We ran r2SCAN on HSE06 geometries on Ni on Ga's site in beta-Ga2O3 in C2/m (charge -1, spin 1, on the Ga site with 6 O at a mean 2.00 Å, about Cs symmetry, nucleus: Ga with 4 O at 1.80 to 1.88 Å, 3.35 Å from the atom with the most spin, mean of 2 alike) and found that its ⁶⁹Ga nuclear quadrupole coupling eQV_zz/h is 18.8 MHz and its atomic spin population (Voronoi partitioning) is 0.004 electrons.
We ran r2SCAN+rVV10//rev-vdW-DF2 on loss of one H from AlH3(N(CH3)3)* to form AlH2(N(CH3)3)* and H* on nickel (111) (remark: the same calculation in rev-vdW-DF2 missed its lab check; it probably has a faster way to split) and found that its reaction barrier measured from the adsorbed reactant is 0.03 eV and its transition-state energy referenced to the vapor-phase reactant is -3.22 eV.
We ran HSE06 on Mg on the Cd site in wurtzite CdSe in P6_3mc and found that its distance between Mg and its nearest neighbor Se in the 0 charge state is 2.57 Å and its Mg displacement from the ideal lattice site, charge state 0 is 0.01 Å.
We ran r2SCAN+rVV10//rev-vdW-DF2 on cyclic CH(O)CHCHCHCH adsorbed on the Mo(111) surface (remark: the same calculation in rev-vdW-DF2 missed its lab check) and found that its formation energy E_f with respect to gaseous H2O, CH4 and H2 is 4.23 eV.
When the reaction Ir(CH2CHCHCH2)(Cp)* + O* → Ir(CH2CHCHCH2)* + cyclo[CH(O)CHCHCHCH]* on Ir(111) is calculated with optB88-vdW//rev-vdW-DF2 (remark: the same calculation in rev-vdW-DF2 missed its lab check; the path may rise further; only an estimate, as no saddle converged), the E_act vs. separately adsorbed reactants is 1.01 eV.
When the gas-phase dissociative electron attachment e⁻ + InF3(NCMe) → InF2(NCMe) + F⁻ (NCMe: acetonitrile) is calculated with B2GP-PLYP-D3(BJ)//ωB97X-D3(BJ) (remark: not checked against measurements), the Eth (thermochemical, 0 K) is 1.42 eV.
When a complex of B on the Ga site and a N interstitial in α-GaN (charge +1, spin 1, about Cs symmetry, nucleus: Ga with 4 N at 1.89 to 2.12 Å, 2.12 Å from the atom with the most spin) is calculated with r2SCAN on HSE06 geometries, the ⁶⁹Ga nuclear quadrupole coupling eQV_zz/h is 66.2 MHz and the atomic spin population (Voronoi partitioning) is 0.017 electrons.
We ran harmonic transition-state theory on RPBE//rev-vdW-DF2 on the reaction Ti(cyclo[CCHCHCHCHCH])(C6H6)* → Ti(C6H6)* + cyclo[CCHCHCHCHCH]* on N/Ti-terminated TiN(100) and found that its base-10 logarithm of the forward reaction rate constant in s⁻¹ at 200 °C is 5.1, its base-10 logarithm of the forward reaction rate constant in s⁻¹ at 300 °C is 6.5, its base-10 logarithm of the forward reaction rate constant in s⁻¹ at 400 °C is 7.5 and its common logarithm of the rate constant of the back reaction in s⁻¹ per site, at 300 °C and unit coverages is 9.2.
When the reaction CpH* → (Cp)* + H* on N-terminated ε-TaN(10-11) is calculated with harmonic transition-state theory on RPBE//rev-vdW-DF2, the base-10 logarithm of the forward reaction rate constant in s⁻¹ at 200 °C is 0.4, the base-10 logarithm of the forward reaction rate constant in s⁻¹ at 300 °C is 2.8, the base-10 logarithm of the forward reaction rate constant in s⁻¹ at 400 °C is 4.5, the common logarithm of the rate constant of the back reaction in s⁻¹ per site, at 300 °C and unit coverages is -2.5 and the log10 of the fraction of gas-phase collisions with the surface that lead to reaction at 300 °C is -5.3.
When Si on As's site in zinc-blende InAs in F-43m is calculated with DD-RSH-CAM, the distance between Si and its nearest neighbor In in the 0 charge state is 2.55 Å and the Si displacement from the ideal lattice site, charge state 0 is 0.01 Å.
When the gas-phase reaction V(SiMe3)Cl3 → VCl3 + SiMe3 is calculated with a collision-limit estimate on ωB97M(2)//PBE0-D3(BJ) (remark: not checked against measurements), the log10 of the upper limit to the high-pressure-limit rate constant (s⁻¹) at 200 °C is -1.4, the log10 of the upper limit to the high-pressure-limit rate constant (s⁻¹) at 300 °C is 2.2 and the log10 of the upper limit to the high-pressure-limit rate constant (s⁻¹) at 400 °C is 4.7.
We ran r2SCAN+rVV10 on initially bare AlN(10-10), after replacing 2.2 N per nm² by 3 Br each (0.93 nm² cell) and found that its change in vacuum level on surface modification, aligned to the potential in the slab interior is 1.40 eV.
When P on the Ce site in ceria (CeO2) in Fm-3m is calculated with DD-RSH-CAM (remark: this charge state isn't settled), the distance between P and its nearest neighbor O in the +1 charge state is 1.56 Å, the P displacement from the ideal lattice site, charge state +1 is 0.00 Å, the distance between P and its nearest neighbor O in the 0 charge state is 1.56 Å and the P displacement from the ideal lattice site, charge state 0 is 0.00 Å.
We ran PBEsol on r2SCAN+rVV10 geometries on Hf-substituted perovskite CaTiO3 (1 Hf on Ti sites per 8 formula units) (stress-free, space group P1, pseudocubic axes a ≤ b ≤ c) (remark: this method missed its lab check) and found that its clamped-ion permittivity ε∞,a is 5.90, its relative permittivity at optical frequencies for E ∥ b is 5.91 and its ε^∞_cc is 5.87.
We ran r2SCAN+rVV10 on a 180° ferroelectric domain wall lying in the (10-10) plane of wurtzite Ga0.750Sc0.250N (zigzag inversion domain boundary (IDB*), single random configuration of 216 sites) (remark: not checked against measurements) and found that its wall energy is 229 mJ/m².
We ran r2SCAN with HSE06 band edges on Si on O's site in anatase TiO2 in I41/amd (in the growth that favours it most, with chemical potentials relative to the elements of -1.08 eV for Si and -3.99 eV for O) (remark: not checked against measurements) and found that its formation energy at the VBM for charge state +4 is -12.11 eV.
When the aqueous cleavage of the Si-Si bond of Si(OH)-Si across the dimer of a nine-atom cage cut from Si(100) and capped with H (a cluster model of silicon) by water (pure water, 3 explicit water molecules added, direct reaction, no adduct formed) is calculated with LC-ωPBE-D3(BJ)/SMD//B3LYP-D4 (remark: this method missed its lab check; the change with temperature is unreliable; a lower path may exist), the log10 of the per-bond transition state theory rate in s⁻¹ at 80 °C in pure H2O is -1.2 and the log10 of the per-bond transition state theory rate in s⁻¹ at 160 °C in pure H2O is -0.2.
When an O atom (bonded to 2 In and 1 Ga; to 2 In and 2 Ga without the defect; 2.52 Å from the defect) at interstitial H (charge -1; as a hydroxyl; nearest metals Ga at 2.3 Å, In at 2.6 Å, Ga at 2.7 Å, In at 3.0 Å and Ga at 3.5 Å) in a-InGaO (In:Ga = 2:1) is calculated with r2SCAN (remark: not checked against measurements; a learned potential made the glass; it may ionize in a larger cell; metals trap two of the electrons, and in HSE06 such forms are almost never as stable as charge +1; includes a lasting rearrangement of the glass; without the cell's charged background, about 0.2 eV higher per unit of positive charge; with the core hole its sign may differ), the ΔEB(O 1s, initial state) with respect to the pristine-film O average is -0.17 eV and the ΔEB(O 1s, initial state) with respect to the same site in the defect-free cell is -0.23 eV.
When the reaction Hf(NMe2)4 → HfC8H24N4(H)* (in which the surface's O-H bond parts, with what it took from the surface in brackets; Hf(NMe2)4 = tetrakis(dimethylamido)hafnium) at a full inhibitor layer of hexamethyldisilazane (bound by SiMe3(NHSiMe3) + H* → SiC3H9* + SiC3H11N; 2.5 per nm²) on a-HfO2 (6.7 OH/nm²) (simulation cell cross-section 1.19 nm²) is calculated with HSE06-D3(BJ)//r2SCAN+rVV10 (remark: not checked against measurements; a product has no bond to the surface, and might desorb; one patch of a glass that a learned potential made), the ΔE_rxn (separated reactants → adsorbed products) is -0.76 eV.
When the titanium–xenon neutral-atom pair in isolation (unrestricted formalism, lowest electronic state obtained) is calculated with scalar-relativistic r2SCAN, the net unpaired electron count at an internuclear distance of 0.8 Å is 2, the net unpaired electron count at an internuclear distance of 0.9 Å is 2, the net unpaired electron count at an internuclear distance of 1 Å is 2, the net unpaired electron count at an internuclear distance of 1.1 Å is 4, the net unpaired electron count at an internuclear distance of 1.2 Å is 4 and the net unpaired electron count at an internuclear distance of 1.3 Å is 4.
When gaseous MoH2(SiH3)Cp is calculated with r2SCAN-D4//ωB97X-D3(BJ), the ΔEST (singlet minus triplet) is 21.0 kJ/mol.
When V_Al-V_Ta divacancy in Al3Ta in I4/mmm (Strukturbericht D0_22) is calculated with RPBE + transition-state theory with r2SCAN vibrations (remark: the same calculation in r2SCAN missed its lab check on diffusion in compounds; a lower path may exist), the log10 Dd ∥ c (defect diffusivity in cm²/s, T = 300 °C) is -29.4.
We ran r2SCAN+rVV10 on monoclinic (P21/c) ZrO2 with La on 6.25% of the cation sites and Ta on 6.25% of the cation sites (clamped to the polar phase's (001) plane at -2% biaxial strain, in its own lowest orientation, one quasi-random Zr28La2Ta2O64 cell) (remark: not checked against measurements) and found that its shortest pseudocubic lattice parameter is 4.995 Å, its pseudocubic lattice parameter bpc, with apc ≤ bpc ≤ cpc is 5.185 Å and its longest edge of the pseudocubic cell is 5.371 Å.
When the reaction N-H* + MoCl5 → N-MoCl4* + HCl at a full inhibitor layer of acetylacetone (enol) (bound by Hacac + NH2* → C5H7O2* + NH3; 3.4 per nm²), less one molecule per cell, on amorphous Si3N4 with 4.3 NH2 and 4.3 NH per nm² (1.16 nm² cell, gas at 10 Pa) is calculated with transition-state theory on optB88-vdW//r2SCAN+rVV10 (remark: not checked against measurements; from a constrained structure, not a true saddle; its edge-sharing tetrahedra may be unusually reactive; one patch of a glass that a learned potential made; the slab has a lower form; the true top may be higher; with estimated vibrations), the common logarithm of the net per-site reaction rate in s⁻¹ at 250 °C, competition from other reactions ignored is -3.8, the common logarithm of the net per-site reaction rate in s⁻¹ at 400 °C, competition from other reactions ignored is -3.2 and the common logarithm of the net per-site reaction rate in s⁻¹ at 550 °C, competition from other reactions ignored is -3.0.